MS-PBEl predicts that tetragonal CaGeTe$_2$ (P4/mmm) (remark: doubtful) has a hole mass (harmonic mean over directions) of 0.126 m_e.
HSE06 gives trigonal Nb$_2$Ru (P$\bar{3}$m1) (under an applied pressure of 8 GPa) a volume of 16 Å³/atom.